Simulation summary

Q: What does ωB97X-D3(BJ) give for the reactant complex of the gas-phase protolysis AlH(CH3)2 + PH3 → Al(CH3)2(PH2) + H2 (singlet)?
A: The H–H distance (bond formed in the reaction) is 3.64 Å and the bond order (Mayer) of the H-H bond created by the reaction is 0.00.

Q: What does ωB97X-D3(BJ) give for the first-order saddle point on the gas-phase protolysis pathway from GeH4 + HBr to GeH3Br + H2 (singlet path)?
A: The hydrogen–hydrogen separation in the developing bond is 0.88 Å and the Mayer bond index of the incipient H–H bond is 0.53.

Task: estimate the ωB97X-D3(BJ) result for the product complex of the gas-phase protolysis TaH2Cp2I + HI → TaHCp2I2 + H2 (singlet).
Answer: H–H distance (bond formed in the reaction) 0.76 Å and bond order (Mayer) of the H-H bond created by the reaction 0.98

Task: estimate the ωB97X-D3(BJ) result for the transition state of the gas-phase reaction MoH2Cp2 + SiF(OH)(OSiH3)2 → MoH(OSiF(OSiH3)2)Cp2 + H2 (singlet path; second reactant: a molecular model of a silanol beside a fluoride; surface modeled: silica).
Answer: hydrogen–hydrogen separation in the developing bond 0.79 Å and Mayer bond index of the incipient H–H bond 0.77